{"formula": "D022-TiGa3", "sg": "#139", "xc": "r²SCAN+rVV10", "electric field gradient Vzz at the Ga site [10²¹ V/m²]": 10.81, "EFG asymmetry parameter η at Ga": 0.00, "⁶⁹Ga NQR frequency [MHz]": 22.34, "⁶⁹Ga quadrupole coupling constant [MHz]": 44.69}